At the r2SCAN level, Mn2Cd5Ga [Pbam, orthorhombic] (at the lattice parameters of Mn2Zn5Ga) shows a bulk modulus B of 269 GPa.
At the MACE-MPA-0 (machine-learned potential) level, PdTa2Ge2 [C2/m, monoclinic] shows a bulk modulus B of 185 GPa.